Calculated properties

formula & case & theory & remark & thermodynamically stable charge state at E_F = E_VBM of orthorhombic Hf₀.₅Zr₀.₅O₂ [e] & stable charge state with the Fermi level at the CBM of orthorhombic Hf₀.₅Zr₀.₅O₂ [e] \\
\hline
O vacancy near the interface of orthorhombic Hf₀.₅Zr₀.₅O₂(100) on amorphous Al₂O₃ & 2.3 Å into the amorphous Al2O3 from interface 1, at a site bonded to 3 Al & TASK & one site in one model; shallow levels aren't counted; a lower structure may be missing & 2 & 0.00 \\
O vacancy with added F near the interface of orthorhombic Hf₀.₅Zr₀.₅O₂(100) on amorphous SiO₂ & 5.7 Å into the amorphous SiO2 from interface 1 & r2SCAN & one site in one model; shallow levels aren't counted & 1 & 0.00 \\